We ran HSE06 hybrid DFT on Re substituting for Ti in ilmenite NiTiO3 in R-3 (1 in 8) (remark: not the ground state; doubtful) and found that its calculated widest gap near the Fermi level is 1.663 eV, its calculated gap between filled and empty levels is 1.663 eV, its net spin moment of the cell is 13 μB and its largest spin moment on one atom is 2.264 μB.
We ran PBEsol+SOC on CaUO4 in R-3m and found that its calculated widest gap near the Fermi level is 2.054 eV and its calculated gap between filled and empty levels is 2.054 eV.
We ran HSE06 hybrid DFT on a Zr atom occupying a Sc lattice site (Zr_Sc) (site 2 of 3) in ordered YSc1.5Al0.5N3 in C2 (site fraction 1/12) and found that its calculated widest gap near the Fermi level is 1.264 eV and its calculated gap between filled and empty levels is 0.000 eV.
We ran B3LYP on a neutral F interstitial in LiTl2FeF6 in Fm-3m (30-atom cell) (remark: doubtful: the moment doesn't fit the electron count, so bands are partly filled on this k-mesh) and found that its calculated widest gap near the Fermi level is 1.621 eV, its calculated gap between filled and empty levels is 0.000 eV, its net spin moment of the cell is 15 μB and its largest spin moment on one atom is 4.179 μB.
When Rb3FeO3 in C2/m is calculated with HISS, the calculated widest gap near the Fermi level is 4.275 eV, the calculated gap between filled and empty levels is 4.275 eV and the largest spin moment on one atom is 3.927 μB.
We ran HSE06 hybrid DFT on a Pd atom occupying an Al lattice site (Pd_Al) in aluminum nitride (AlN) (site fraction 1/36) and found that its calculated widest gap near the Fermi level is 2.402 eV, its calculated gap between filled and empty levels is 1.902 eV, its net spin moment of the cell is 3 μB and its largest spin moment on one atom is 1.234 μB. As measured, undoped AlN (2H, P63mc) has a band gap of 6.2 eV (300 K).
We ran HSEsol on a neutral Te vacancy (V_Te) (site 6 of 8) in a sheet of PdTiZr2Te8 (calculated in a cell of 36 atoms) (remark: doubtful: the run may have ended in a false, metastable or unconverged electronic or spin state) and found that its calculated widest gap near the Fermi level is 0.273 eV and its calculated gap between filled and empty levels is 0.225 eV.
When alpha-rubidium azide in I4/mcm is calculated with DD-RSH-CAM, the calculated widest gap near the Fermi level is 7.804 eV and the calculated gap between filled and empty levels is 7.804 eV.